| Formula | Case | Method | Remark | Isotropic ⁶⁷Zn hyperfine coupling [MHz] | Principal ⁶⁷Zn hyperfine value (smallest in size) [MHz] | Principal ⁶⁷Zn hyperfine value (middle in size) [MHz] | Principal ⁶⁷Zn hyperfine value (largest in size) [MHz] |
|---|---|---|---|---|---|---|---|
| low-density amorphous structure of InGaZnO4 at 5.53 grams per cubic centimetre | Zn atom (neighbours O at 1.87, 1.95 and 2.00 Å; nearest metal In at 3.02 Å; 2.02 Å from the defect) at an O vacancy (charge +1; the missing O was bonded to 2 In, 1 Ga and 1 Zn; nearest metals Ga at 1.7 Å, Zn at 2.0 Å, In at 2.5 Å, In at 2.9 Å and Ga at 3.2 Å) | r2SCAN meta-GGA | not checked against measurements; a learned potential made the glass; the isotropic part lacks core polarization; this form is never the stable one in HSE06 | 83.1 | 75.9 | 79.4 | 94.2 |